Calculated properties

## cubic Ir (No. 225), He_i migration, in a 1 bar helium atmosphere, treated as a dilute solid solution with no compound phases
PBEsol + harmonic transition-state theory on rescaled r²SCAN geometries and vibrations results
remark: not checked against measurements
base-10 logarithm of the permeability in atoms per meter per second at 100 °C: -75.0
base-10 logarithm of the permeability in atoms per meter per second at 400 °C: -34.2
base-10 logarithm of the permeability in atoms per meter per second at 800 °C: -15.4